Simulation summary

tetragonal ordered Hf0.5Zr0.5O2 (I41md, no. 109) by r²SCAN → shear modulus of elasticity 67.3 GPa, modulus of elasticity 181 GPa, Poisson's ratio σ 0.35, crystallographic density Dx 8.25 g/cm3, K 188 GPa, universal anisotropy index A^U 5.7
BaAg3Ge (I4mm) by r²SCAN → shear modulus of elasticity 17.2 GPa, modulus of elasticity 47.0 GPa, Poisson's ratio σ 0.37, crystallographic density Dx 7.41 g/cm3, K 58.0 GPa, universal anisotropy index A^U 1.9
tetragonal La5PtAg4 (P4/mmm, no. 123) by r²SCAN → shear modulus of elasticity 15.8 GPa, modulus of elasticity 43.6 GPa, Poisson's ratio σ 0.38, crystallographic density Dx 8.10 g/cm3, K 59.6 GPa, universal anisotropy index A^U 0.10
triclinic TiNb4V (P-1, no. 2) by r²SCAN → shear modulus of elasticity 26.8 GPa, modulus of elasticity 75.4 GPa, Poisson's ratio σ 0.41, crystallographic density Dx 7.53 g/cm3, K 132 GPa, universal anisotropy index A^U 1.5
MoF3 (Pm-3m) by r2SCAN+U → shear modulus of elasticity 37.2 GPa, modulus of elasticity 99.6 GPa, Poisson's ratio σ 0.34, crystallographic density Dx 3.66 g/cm3, K 102 GPa, universal anisotropy index A^U 13 [experiment: MoF3 (hexagonal, R-3c): density = 4.64 g/cm³ (298 K)]
orthorhombic SiSe2 (Ibam) by r2SCAN+rVV10 → shear modulus of elasticity 6.7 GPa, modulus of elasticity 17.4 GPa, Poisson's ratio σ 0.31, crystallographic density Dx 3.68 g/cm3, K 11.8 GPa, universal anisotropy index A^U 22 [experiment: density = 3.65 g/cm³]
hexagonal Nb4InC2As (P-6m2, no. 187) by r²SCAN → shear modulus of elasticity 104 GPa, modulus of elasticity 261 GPa, Poisson's ratio σ 0.26, crystallographic density Dx 8.03 g/cm3, K 182 GPa, universal anisotropy index A^U 0.45
orthorhombic HfRuRhZn (Pmmm, no. 47) by r²SCAN → shear modulus of elasticity 84.5 GPa, modulus of elasticity 222 GPa, Poisson's ratio σ 0.32, crystallographic density Dx 12.4 g/cm3, K 201 GPa, universal anisotropy index A^U 0.30
tetragonal Sr2MnS2F2 (P-4m2, no. 115) by r²SCAN → shear modulus of elasticity 34.4 GPa, modulus of elasticity 87.0 GPa, Poisson's ratio σ 0.27, crystallographic density Dx 4.03 g/cm3, K 61.8 GPa, universal anisotropy index A^U 0.38
tetragonal Pt7CuBi2Sb2 (I4/mmm, no. 139) by r²SCAN → shear modulus of elasticity 40.8 GPa, modulus of elasticity 111 GPa, Poisson's ratio σ 0.36, crystallographic density Dx 14 g/cm3, K 127 GPa, universal anisotropy index A^U 0.44
rhombohedral La3Zn2Al7 (R-3m, no. 166) by r²SCAN → shear modulus of elasticity 57.1 GPa, modulus of elasticity 137 GPa, Poisson's ratio σ 0.20, crystallographic density Dx 4.94 g/cm3, K 76.4 GPa, universal anisotropy index A^U 0.09
rhombohedral PaNBr (R-3m, no. 166) by r2SCAN+rVV10 → shear modulus of elasticity 25.8 GPa, modulus of elasticity 65.9 GPa, Poisson's ratio σ 0.28, crystallographic density Dx 8.21 g/cm3, K 38.3 GPa, universal anisotropy index A^U 4.6
FeRu3Ga2 (P4/mmm) by r²SCAN → shear modulus of elasticity 110 GPa, modulus of elasticity 285 GPa, Poisson's ratio σ 0.29, crystallographic density Dx 10.4 g/cm3, K 230 GPa, universal anisotropy index A^U 0.40
orthorhombic La4SiN2 (Cmcm, no. 63) by r²SCAN → shear modulus of elasticity 36.7 GPa, modulus of elasticity 94.9 GPa, Poisson's ratio σ 0.29, crystallographic density Dx 6.29 g/cm3, K 76.7 GPa, universal anisotropy index A^U 0.06
cubic Mg3Ir2Si (Fd-3m, no. 227) by r²SCAN → shear modulus of elasticity 70.8 GPa, modulus of elasticity 180 GPa, Poisson's ratio σ 0.27, crystallographic density Dx 8.30 g/cm3, K 131 GPa, universal anisotropy index A^U 0.02
tetragonal YPd4AuAl2 (I4/mmm, no. 139) by r²SCAN → shear modulus of elasticity 57.2 GPa, modulus of elasticity 152 GPa, Poisson's ratio σ 0.33, crystallographic density Dx 9.89 g/cm3, K 145 GPa, universal anisotropy index A^U 0.14
CaRh6SiP3 (P-6m2) by r²SCAN → shear modulus of elasticity 70.8 GPa, modulus of elasticity 191 GPa, Poisson's ratio σ 0.35, crystallographic density Dx 8.31 g/cm3, K 212 GPa, universal anisotropy index A^U 0.72
carbon tetrachloride-III by r2SCAN+rVV10 → shear modulus of elasticity 5.2 GPa, modulus of elasticity 13.1 GPa, Poisson's ratio σ 0.25, crystallographic density Dx 2.13 g/cm3, K 8.5 GPa, universal anisotropy index A^U 0.80
CuZrTiS4 (Imma) by r²SCAN → shear modulus of elasticity 37.2 GPa, modulus of elasticity 98.4 GPa, Poisson's ratio σ 0.32, crystallographic density Dx 4.13 g/cm3, K 91.3 GPa, universal anisotropy index A^U 0.09
triclinic NaBi3V2O10 (P1, no. 1) by r²SCAN → shear modulus of elasticity 25.7 GPa, modulus of elasticity 64.5 GPa, Poisson's ratio σ 0.25, crystallographic density Dx 6.30 g/cm3, K 42.3 GPa, universal anisotropy index A^U 1.7
monoclinic MnPtO4 (P21/c, no. 14) by r2SCAN+U → shear modulus of elasticity 119 GPa, modulus of elasticity 304 GPa, Poisson's ratio σ 0.28, crystallographic density Dx 8.70 g/cm3, K 228 GPa, universal anisotropy index A^U 1.4
MgCdTe2 (Amm2) by r2SCAN+rVV10 → shear modulus of elasticity 10.0 GPa, modulus of elasticity 26.2 GPa, Poisson's ratio σ 0.31, crystallographic density Dx 4.79 g/cm3, K 22.6 GPa, universal anisotropy index A^U 0.90
tetragonal ScVGe (I4/mmm, no. 139) by r²SCAN → shear modulus of elasticity 58.9 GPa, modulus of elasticity 147 GPa, Poisson's ratio σ 0.25, crystallographic density Dx 5.26 g/cm3, K 95.8 GPa, universal anisotropy index A^U 1.7
V4C2P (Cmcm) by r²SCAN → shear modulus of elasticity 119 GPa, modulus of elasticity 308 GPa, Poisson's ratio σ 0.30, crystallographic density Dx 5.76 g/cm3, K 251 GPa, universal anisotropy index A^U 0.69